Calculations on molybdenum substituting for Al at the Σ11 (113)[1-10] symmetric tilt grain boundary in L1₂ Al3Sc (solute coverage 0.9 atoms/nm²) with RPBE (remark: not checked against measurements) yield a minimum E_seg with respect to an equivalent bulk Al3Sc site (negative if bound) of -0.03 eV.